First-principles data

compound	space group	functional	bulk modulus in HSE06 [GPa]	shear modulus in HSE06 [GPa]	Young's modulus in HSE06 [GPa]
MgN2Zr	I41/amd	HSE06	202	145	351
ordered Sc0.25Al0.75N	Amm2	HSE06	190	88	229
ordered HgSe0.5S0.5	P3m1	HSE06	54	17	45
FeP4Si4	P1	HSE06	118	101	235